Formula; Space group; Functional; Remark; Enthalpy of formation [eV/atom]
Cd5ZnS5Se; Cm; MACE-MPA-0+D3(BJ) (machine-learned potential); -; -0.7
ZrPtS3Te; P3m1; HSE06; doubtful: it includes the strain energy of another functional's geometry; -1.1
Au5Ag4In2; Pbam; SevenNet-l3i5 (machine-learned potential); -; -0.1
WAg; Cmme; OFR2; doubtful: it includes the strain energy of another functional's geometry; 0.3
MoOBrCl3; P1; TM; doubtful: it includes the strain energy of another functional's geometry; -1.1
Sr8BiSb3O2; Amm2; r²SCAN; -; -1.8
Hf3TaRh2; P4/mmm; PBEsol; -; -0.6
Pd5Zn4Al; P4/mmm; optB88-vdW; doubtful: it includes the strain energy of another functional's geometry; -0.6
La2Ru2Ga; C2/c; r²SCAN; -; -0.4
HZO; I41md; r2SCAN+D3(BJ)-ATM; -; -3.8
Ga2AlP2Sb; Cm; SCAN; doubtful: it includes the strain energy of another functional's geometry; -0.4
CoAsP; P21/c; AM05; doubtful: it includes the strain energy of another functional's geometry; -0.5